Simulation summary

monoclinic Hf₃Pd₇ (C2/m) was studied in r2SCAN, where its mean Bader effective charge QB of Hf equals 1.76 e and its mean Bader effective charge QB of Pd equals -0.76 e.